We ran hybrid DFT (HSE06) on M-type TaLuO4(010) surface (2 O termination above Lu, from the bulk band edges) and found that its conduction band minimum below the vacuum level is 3.0 eV.
When SnIn2ZnO6(11-20) surface (space group R3) (O termination above O, O and ZnIn2Sn, from the bulk band edges) is calculated with hybrid DFT (HSE06), the conduction band minimum below the vacuum level is 5.6 eV.
When the (110) surface of MgCo2S4 (space group Fd-3m) (ending in S over Co, from the bulk band edges) is calculated with DFT (r2SCAN), the conduction band minimum below the vacuum level is 5.3 eV.
We ran r²SCAN+rVV10 on ZnCs2Br4(010) surface (space group Pnma) (Br termination above Cs2ZnBr2, from the bulk band edges) and found that its conduction band minimum below the vacuum level is 2.3 eV.
When the (010) surface of AgS2O6F2 (space group P21/c) (ending in half a plane of F over O, half a plane of O, S, S, O, O, 2 O (out of 3 O), half a plane of F and 2 Ag, from the bulk band edges) is calculated with hybrid DFT (HSE06), the conduction band minimum below the vacuum level is 7.3 eV.
When the (10-1) surface of Ba2YAg5S6 (space group C2/m) (ending in Ag over Ag, from the bulk band edges) is calculated with DFT (r2SCAN), the conduction band minimum below the vacuum level is 3.0 eV.
When the (010) surface of C16H20Cl2FeMnN6O2 (space group P-1) (ending in H over N, from the bulk band edges) is calculated with hybrid DFT (HSE06), the conduction band minimum below the vacuum level is 1.3 eV.
We ran hybrid DFT (HSE06) on olivine-type Mg2SiSe4(011) surface (a half layer of MgSe2 termination above Mg, from the bulk band edges) and found that its conduction band minimum below the vacuum level is 3.5 eV.